* polar o-phase (Pca21) HfO2 (100) film with 6 layers of metal ions and vacuum on both sides, polar axis [001], Cl-substituted surfaces, 1 O per 25 Å² on each face exchanged for 2 Cl apiece: r2SCAN on r2SCAN+rVV10 geometries (remark: not checked against measurements; the bare film is only metastable) oxygen-to-chlorine substitution energy of the bare film per O replaced by 2 Cl (reactant HCl, byproduct H2O, negative if favorable) -0.804 eV
* slab model of the antipolar orthorhombic Pbca Hf0.5Zr0.5O2 (100) surface (free-standing, 6 cation layers), indexed using lattice parameters 10.0, 5.2 and 5.1 Å, Hf planes alternating with Zr planes, 1 O-to-NH exchange(s) per 27 Å² on each of the two surfaces: one-shot HSE06 on r2SCAN+rVV10 orbitals and geometries (remark: not checked against measurements; the bare film is only metastable) ΔE per O → NH substitution vs. the bare slab (NH3 in, H2O out, negative if favorable) 1.105 eV
* polar o-phase (Pca21) ZrO2 (111) film with 10 layers of metal ions and vacuum on both sides, polar direction c, 46 Å² surface cell with 1 H⁺ attached to the negative face and 1 OH⁻ to the positive face: PBEsol on r2SCAN+rVV10 geometries (remark: not checked against measurements; the bare film is only metastable) H2O uptake energy of the bare film, normalised to the number of charge pairs placed on its faces (negative if favourable) -2.895 eV